First-principles data

DFT-LDA run on YMg5Ca2 in No. 139, neutral H interstitial, calculated in a cell of 32 atoms finished: density of electronic states g(E) within roughly 0.4 eV on either side of the Fermi level = 0.624 states/eV per atom
r²SCAN+SOC run on GaY2Te in No. 63, (001) surface plane, 4.1 Å thick film finished: work function φ = 2.88 eV
HSE06 hybrid DFT run on nickel tantalate in No. 136, vanadium replacing Ni, on 1 of 4 sublattice sites finished: calculated widest DOS gap near the Fermi level EF = 2.431 eV, calculated E_LUMO − E_HOMO = 1.294 eV, total spin magnetic moment of the cell = 9 Bohr magnetons, largest local magnetic moment (spin contribution) = 2.542 Bohr magnetons
MACE-MPA-0 (machine-learned potential) run on In7NP3As3 in No. 44, Ti replacing In (site 7 of 7), on 1 of 14 sublattice sites finished: ΔE_sub = -0.28 eV
r2SCAN meta-GGA run on CuSr2 in No. 140 finished: cell parameter a = 7.685 Å, c-axis lattice parameter = 7.215 Å
r2SCAN meta-GGA run on CuCaSi2 in No. 63 finished: density of electronic states g(E) within roughly 0.4 eV on either side of the Fermi level = 0.262 states/eV per atom
HSE12s run on BiCaLi in No. 62, (100) surface plane, 7.7 Å thick film finished: electron affinity (EA) = 2.92 eV
HSE06 hybrid DFT run on AlHg2CuTe4 in No. 31 finished: calculated widest DOS gap near the Fermi level EF = 0.954 eV, calculated E_LUMO − E_HOMO = 0.954 eV